Simulation summary

crystal & symmetry & theory & Y 4d orbital occupancy per atom & Ge 4s orbital occupancy per atom & mean energy of the filled germanium 4s states measured from the Fermi level [eV] & Ge 4p orbital occupancy per atom & mean energy of the filled germanium 4p states measured from the Fermi level [eV] & Se 4p orbital occupancy per atom \\
\hline
Y6Ge2Se3S & C2/m & r2SCAN & 2.0 & 1.3 & -8.47 & 3.3 & -1.99 & 4.7 \\